Simulation summary

crystal & symmetry & theory & formation energy [eV/atom] \\
\hline
V2S5 & #139 & DFT (PBEsol) & -0.4 \\